Calculated properties

| formula | case | theory | remark | ΔE_seg for the lowest-energy segregation site, bulk Ag interstitial reference (negative = attractive) [eV] |
|---|---|---|---|---|
| N segregated at the Σ5 (210)[001] symmetric tilt grain boundary in fcc Ag | one solute per 0.75 nm² of boundary area | RPBE | the same calculation in r2SCAN missed its lab check | -0.29 |